[GGA-PBEsol] AuLi₃S₂ (R32): ΔE_f = -0.82 eV atom⁻¹